DFT results

SCAN+rVV10 gives half-Heusler TaIrGe (ε_biax = +2% in the (110) plane) an atomic volume of 17.7 A^3/atom.